| Formula | Space group | Case | Functional | Remark | Result | experiment |
|---|---|---|---|---|---|---|
| tantalum niobium boride (Ta2Nb6B) | Cmcm | (001) facet | r2SCAN meta-GGA | - | vacuum work function 3.56 eV | - |
| (531) Si3(BO3)4 surface | F-43c | - | r²SCAN+rVV10 | may be polar | surface energy 1.06 J m⁻² | - |
| platinum protactinium selenide (PtPaSe) | P4/nmm | (001) facet | r²SCAN+rVV10 | - | surface energy 0.61 J m⁻² | - |
| GaB4N5 | P3 | - | HISS | - | calculated E_g (HISS) 3.80 eV; calculated HISS minimum direct gap minus fundamental gap 0.00 eV | - |
| sapphire (aluminum(III) oxide) | - | - | r²SCAN, Reuss's bound at 300 K | - | bulk modulus in the Reuss approximation at T = 300 K from the r2SCAN meta-GGA 246.8 GPa | bulk modulus 250 GPa (corundum) |
| magnesium zirconium titanium nitride (MgZrTi2N4) | P4/mmm | - | r2SCAN meta-GGA | - | ΔH_f -1.73 eV/atom | - |
| Ga3Ir4As3Se6 | R-3 | - | r²SCAN+rVV10 | - | net magnetic moment μ 0.00 Bohr magnetons per atom | - |
| Sc2Ir2GeSi | Pmc21 | element: Ge | r²SCAN, harmonic | - | one-dimensional root-mean-square displacement of germanium at 298 K from r2SCAN 0.067 Å | - |